Q: What does DFT-r2SCAN give for Nb on Ni's site in amorphous Ni50Ta50 (mean over sites) (remark: not checked against measurements; a learned potential made the glass; some hops end in hardly any well; only 1 site gave a value; sites were chosen for an easy hop of the host's atom)?
A: The energy barrier for hopping into an adjacent Ni vacancy is 2.73 eV.

Task: estimate the PBEsol on r2SCAN geometries result for substitutional Ta on the Ni site in amorphous Ni₅₅W₄₅ (mean over sites) (remark: not checked against measurements; a learned potential made the glass; only 1 site gave a value; sites were chosen for an easy hop of the host's atom).
Answer: energy barrier for hopping into an adjacent Ni vacancy 0.09 eV

Task: estimate the DFT-r2SCAN result for substitutional Bi on the Ni site in amorphous Ni₅₀Ta₅₀ (mean over sites) (remark: not checked against measurements; a learned potential made the glass; some hops end in hardly any well; only 1 site gave a value; sites were chosen for an easy hop of the host's atom).
Answer: energy barrier for hopping into an adjacent Ni vacancy 2.48 eV